Calculated properties

With ωB97X-D3(BJ), we obtain for gaseous SnFBr3⁺ (doublet, cation of: tribromofluorotin) a θ_max(Br–Sn–F) of 117 deg.